Calculated properties

Calculations on a niobium-for-vanadium substitution in trigonal hafnium vanadium sulfide (HfVS4) [P-3m1] (substituted fraction x = 1/4) with MACE-MPA-0 (machine-learned potential) (remark: doubtful: it includes the strain energy of another functional's geometry) yield a ΔE_sub of -0.7 eV.

Calculations on an antimony-for-tin substitution in trigonal SnSi3C2Ge2 [P3m1] (substituted fraction x = 1/4) with PBE+D3 (remark: doubtful: it includes the strain energy of another functional's geometry) yield a ΔE_sub of 1.2 eV.